With HSE06-D3(BJ)//r²SCAN+rVV10, we obtain for the reaction N-Ga(NMe2)2* + NH3 → N-Ga(NH2)(NMe2)* + HNMe2 (co-reactant's ligand exchange; following N-H* + Ga(NMe2)3 → N-Ga(NMe2)2* + HNMe2; the grafted Ga is bonded to one NH and one NH2 of the surface) on (10-10) face of GaN with all outermost Ga singly NH2-terminated and all outermost N singly H-terminated (0.99 nm² cell) (remark: r2SCAN+rVV10 missed its lab check on barriers; a higher saddle may lie on the way) an energy barrier relative to the adsorbed reactants of 0.82 eV, a transition-state energy relative to the separated reactants of 0.17 eV and a reverse barrier from the adsorbed products of 0.32 eV. Calculations on gaseous Ni(OMe) (name: methoxonickel) with binary-encounter-Bethe (BEB) theory on G0W0 levels//ωB97X-D3(BJ) (remark: not checked against measurements) yield an electron-impact TICS at 50 eV of 8.66 Å², an electron-impact TICS at 70 eV of 9.47 Å², an electron-impact TICS at 100 eV of 9.69 Å², an electron-impact TICS at 200 eV of 8.60 Å², an electron-impact TICS at 500 eV of 5.70 Å² and an electron-impact TICS at 1000 eV of 3.66 Å².